According to r2SCAN+rVV10, CuCd2GaSe2S2 [Cm] has a modulus of rigidity (G) of 20 GPa and an E of 53 GPa.
At the r2SCAN level, Co15 Ge16 In1 Mg16 [I-42m, No. 121] shows a modulus of rigidity (G) of 50 GPa and an E of 125 GPa.
According to r2SCAN, As3 Ge2 Hg2 P1 [C2, No. 5] has a modulus of rigidity (G) of 33 GPa and an E of 84 GPa.
At the r2SCAN level, Fe1 Ga2 Se4 [I-4, No. 82] shows a modulus of rigidity (G) of 17 GPa and an E of 46 GPa.
According to r2SCAN, Li1 Pd1 Pt6 [Fm-3m, No. 225] has a modulus of rigidity (G) of 83 GPa and an E of 223 GPa.
According to r2SCAN, Ga2 Ru1 Sc1 [P2_1/m, No. 11] has a modulus of rigidity (G) of 54 GPa and an E of 141 GPa.
At the r2SCAN+U level, Ge1 Ni16 O48 Sn15 [R3, No. 146] shows a modulus of rigidity (G) of 83 GPa and an E of 217 GPa.
At the r2SCAN level, Bi2(SO4)3 [C2/c] shows a modulus of rigidity (G) of 28 GPa and an E of 69 GPa.
According to r2SCAN, Co3 Fe2 Ga1 [P-3m1, No. 164] has a modulus of rigidity (G) of 113 GPa and an E of 286 GPa.
At the r2SCAN level, Ca5 Ge3 H1 [I4/mcm, No. 140] shows a modulus of rigidity (G) of 33 GPa and an E of 80 GPa.
According to r2SCAN, N3 Ti4 Zn1 [P6_3/mmc, No. 194] has a modulus of rigidity (G) of 126 GPa and an E of 312 GPa.
At the r2SCAN level, Ca3 Ga3 Rh1 [C2/m, No. 12] shows a modulus of rigidity (G) of 24 GPa and an E of 61 GPa.
At the LDA level, N3 Y1 Zr2 [P-3m1, No. 164] shows a modulus of rigidity (G) of 166 GPa and an E of 408 GPa.
At the r2SCAN+rVV10 level, B3 C1 Hf3 [Cmcm, No. 63] shows a modulus of rigidity (G) of 193 GPa and an E of 454 GPa.
According to r2SCAN+rVV10, O4 Th1 Ti1 [I4_1/amd, No. 141] has a modulus of rigidity (G) of 52 GPa and an E of 140 GPa.
According to r2SCAN+rVV10, Mn1 Se4 Ti1 [P2/m, No. 10] has a modulus of rigidity (G) of 19 GPa and an E of 49 GPa.
At the r2SCAN level, Au1 Te1 Y2 [Cmcm, No. 63] shows a modulus of rigidity (G) of 33 GPa and an E of 85 GPa.
At the r2SCAN+rVV10 level, MgZn2Se3 [Imm2] shows a modulus of rigidity (G) of 24 GPa and an E of 64 GPa.
According to r2SCAN, In1 Sc1 [P4/mmm, No. 123] has a modulus of rigidity (G) of 40 GPa and an E of 100 GPa.
According to r2SCAN, Hf6CN2 [P-31m] has a modulus of rigidity (G) of 75 GPa and an E of 197 GPa.
At the r2SCAN+rVV10 level, Al1 O6 Sc3 [Ia-3, No. 206] shows a modulus of rigidity (G) of 95 GPa and an E of 244 GPa.
According to r2SCAN, In3 O6 Sc1 [Ia-3, No. 206] has a modulus of rigidity (G) of 67 GPa and an E of 178 GPa.
At the r2SCAN level, Ni1 Rh1 Sb6 [C2/m, No. 12] shows a modulus of rigidity (G) of 47 GPa and an E of 120 GPa.
At the r2SCAN level, Hg1 Te2 Zn1 [P-4m2, No. 115] shows a modulus of rigidity (G) of 18 GPa and an E of 48 GPa.